First-principles data

1. the reaction Ta(NH3)F5* → TaF5* + NH3* on N-terminated ε-TaN(10-11): rev-vdW-DF2 Ta-N separation at the saddle point for the dissociating bond 3.57 Å, ν‡ (magnitude of the imaginary frequency, fixed slab) 112 1/cm, q_Bader(ads) at the TS -0.94 e, zero-point energy correction to the forward activation energy -0.10 eV